Simulation summary

Formula, Space group, Case, Method, Ionization potential [eV], measured
CuI (copper iodide), "P3m1, No. 156", "two-dimensional (2D) nanosheet, 1-layer-thick film", PBE+D3(BJ), 4.73, CuI (F-43m): ionisation energy 5.2 eV